First-principles data

TPSS predicts that Ru2Co (C2/c) (on the lattice of Ru2Rh) has a density of states within about 0.2 eV of the Fermi level of 1.111 states/eV per atom, a spin polarisation near the Fermi level of -9.22 % and a largest spin moment on one atom of 1.196 μB. DFT (PBE) predicts that intermetallic Au3Cd (#221) (at p = 3 GPa) has a density of states within about 0.2 eV of the Fermi level of 0.313 states/eV per atom. DFT (PBEsol) gives HfCoRuSi2 (Cmme) a density of states within about 0.2 eV of the Fermi level of 0.632 states/eV per atom. DFT (r2SCAN) gives intermetallic TiW (#221) (+2.4% [111] uniaxial strain, lateral dimensions fixed) a density of states within about 0.2 eV of the Fermi level of 1.652 states/eV per atom, a mean Fermi velocity of 4.487 10⁵ m/s, an energy relative to the unstrained cell of 7.556 meV/atom and a uniaxial stress, positive in tension of 6.452 GPa. GFN1-xTB (tight binding) predicts that Ge2C3 (#166) (at p = 4.5 GPa) has a density of states within about 0.2 eV of the Fermi level of 0.191 states/eV per atom. WC predicts that the lithium hafnium iridium boride Li3Hf2Ir3B (#160) has a density of states within about 0.2 eV of the Fermi level of 0.635 states/eV per atom. DFT (PBEsol) predicts that intermetallic Ir3Co5 (#42) (biaxially strained by -1.2% in the (100) plane) has a density of states within about 0.2 eV of the Fermi level of 1.134 states/eV per atom, a spin polarisation near the Fermi level of -5.62 %, a largest spin moment on one atom of 1.536 μB, an energy relative to the unstrained cell of 5.983 meV/atom and a mean in-plane stress, positive in tension of -6.625 GPa. LAK predicts that the niobium chromium nitride Nb2CrN3 (#187) (at p = 4 GPa) (remark: doubtful) has a density of states within about 0.2 eV of the Fermi level of 0.439 states/eV per atom. DFT (r2SCAN) gives Li2Ag3 (I4/mmm) (remark: doubtful: the k-mesh, or the interpolation on it, may be too coarse) a density of states within about 0.2 eV of the Fermi level of 0.268 states/eV per atom. DFT (PBE) predicts that intermetallic BaSn5 (#191) (remark: doubtful) has a density of states within about 0.2 eV of the Fermi level of 0.582 states/eV per atom. DFT (PBE) gives WRe (Cmmm) (+2% biaxial strain in the (100) plane) a density of states within about 0.2 eV of the Fermi level of 0.876 states/eV per atom, a mean Fermi velocity of 6.498 10⁵ m/s, an energy relative to the unstrained cell of 16.66 meV/atom and a mean in-plane stress, positive in tension of 8.206 GPa. DFT (LDA) gives intermetallic LiYCu4 (#216) a density of states within about 0.2 eV of the Fermi level of 0.582 states/eV per atom, a shear modulus (Hill average) of 41.03 GPa, a Young's modulus (Hill average) of 110.3 GPa, an elastic constant C11 of 170.4 GPa, an elastic constant C12 of 91.58 GPa and an elastic constant C44 of 42.14 GPa. WC predicts that a sheet of HfNbS4 (-1% biaxial strain in its plane) has a density of states within about 0.2 eV of the Fermi level of 0.371 states/eV per atom. DFT (PBE) gives intermetallic Ni3Ag3Sn2 (#25) (biaxially strained by -1% in the (010) plane) a density of states within about 0.2 eV of the Fermi level of 0.607 states/eV per atom. RPBE predicts that intermetallic Co3Pd3Sn2 (#160) has a density of states within about 0.2 eV of the Fermi level of 0.930 states/eV per atom, a spin polarisation near the Fermi level of -59.56 % and a largest spin moment on one atom of 1.758 μB. DFT (PBEsol) gives TaPbSe2 (P-6m2) a density of states within about 0.2 eV of the Fermi level of 0.417 states/eV per atom, a mean Fermi velocity of 5.024 10⁵ m/s, a Drude plasma energy (mean over directions) of 4.353 eV, a Drude plasma energy (in the basal plane) of 5.052 eV, a Drude plasma energy (along c) of 2.405 eV and a resistivity times mean free path, ρλ (mean over directions) of 18.41 10⁻¹⁶ Ω m². revTPSS gives VInP2Br2 (#187) a density of states within about 0.2 eV of the Fermi level of 0.576 states/eV per atom. DFT (PBEsol) predicts that Co2Pd (P-3m1) (-1% biaxial strain in the (0001) plane) has a density of states within about 0.2 eV of the Fermi level of 0.825 states/eV per atom, a mean Fermi velocity of 3.924 10⁵ m/s, a spin polarisation near the Fermi level of -57.50 %, a largest spin moment on one atom of 1.738 μB, an energy relative to the unstrained cell of 3.540 meV/atom and a mean in-plane stress, positive in tension of -4.763 GPa. DFT (PBE) predicts that the lead copper mercury oxide Pb2CuHgO4 (#123) has a density of states within about 0.2 eV of the Fermi level of 0.106 states/eV per atom. DFT (PBEsol) predicts that intermetallic LiInPtSn (#216) has a density of states within about 0.2 eV of the Fermi level of 0.269 states/eV per atom, a mean Fermi velocity of 8.424 10⁵ m/s, a shear modulus (Hill average) of 22.12 GPa, a Young's modulus (Hill average) of 61.67 GPa, an elastic constant C11 of 110.8 GPa and an elastic constant C12 of 89.70 GPa. DFT (LDA) gives intermetallic VPtNi (#44) a density of states within about 0.2 eV of the Fermi level of 0.789 states/eV per atom and a mean Fermi velocity of 3.635 10⁵ m/s. AM05 gives Ti4CN3 (#65) (biaxially strained by +0.5% in the (100) plane) a density of states within about 0.2 eV of the Fermi level of 0.356 states/eV per atom, an energy relative to the unstrained cell of 1.033 meV/atom and a mean in-plane stress, positive in tension of 3.094 GPa. PBEsol+SOC predicts that MgHgBi (F-43m) has a density of states within about 0.2 eV of the Fermi level of 0.701 states/eV per atom. DFT (PBEsol) gives the magnesium thallium antimonide Mg4TlSb (#166) a density of states within about 0.2 eV of the Fermi level of 0.229 states/eV per atom. DFT (PBE) predicts that the platinum palladium ruthenium silicide Pt2Pd3RuSi3 (#6) (-2.25% [100] uniaxial strain, lateral dimensions fixed) has a density of states within about 0.2 eV of the Fermi level of 0.397 states/eV per atom. DFT (PBE) gives Ni2SiGe (Pmc21) a density of states within about 0.2 eV of the Fermi level of 0.307 states/eV per atom. AM05 gives intermetallic CoFe (#25) a density of states within about 0.2 eV of the Fermi level of 0.950 states/eV per atom, a spin polarisation near the Fermi level of -65.36 % and a largest spin moment on one atom of 2.605 μB. Measurements on CoFe (Pm-3m) find an ordered moment of 2.9 μB (for Fe, ordered alloy, neutron diffraction and magnetometer). DFT (PBE) predicts that AgInB2C2 (P-3m1) (at 3 GPa) has a density of states within about 0.2 eV of the Fermi level of 0.188 states/eV per atom. DFT (PBEsol) gives cubic barium lead oxide (remark: doubtful) a density of states within about 0.2 eV of the Fermi level of 0.130 states/eV per atom. vdW-DF-C09 predicts that B2 IrAl (Pm-3m) (at 4 GPa) (remark: doubtful) has a density of states within about 0.2 eV of the Fermi level of 0.268 states/eV per atom. WC predicts that HgSnAsBi (#160) has a density of states within about 0.2 eV of the Fermi level of 0.438 states/eV per atom. DFT (PBE) gives MgPd3 (Cmmm) (-2.4% uniaxial strain along [001]) (remark: doubtful: the average over energy may be far from the value at the Fermi level itself, and can even change the other way) a density of states within about 0.2 eV of the Fermi level of 0.722 states/eV per atom and a mean Fermi velocity of 4.071 10⁵ m/s.